We ran r2SCAN+rVV10 on an unsupported 5-cation-layer ZrO2 (111) slab cleaved from the monoclinic P21/c phase (uncovered surfaces, 1×2 periodic cell) (remark: not checked against measurements) and found that its interlayer spacing between cation layers 1 and 2 (numbered from the surface, averaged over both faces) is 2.832 angstrom and its interlayer spacing between cation layers 2 and 3 (numbered from the surface, averaged over both faces) is 2.846 angstrom.